DFT results

[HSE06] potassium germanide (space group P4̄3n): calculated minimum direct band gap = 1.50 eV, calculated SOC-corrected band gap = 1.47 eV
[r²SCAN] AlCu₂BSe₄ (space group I4̄): bulk modulus = 83 GPa